First-principles data

compound	space group	functional	VB1–VB2 splitting in the spin channel of the VBM [eV]
VSnRbBr₆	P312	r2SCAN+U+rVV10	0.13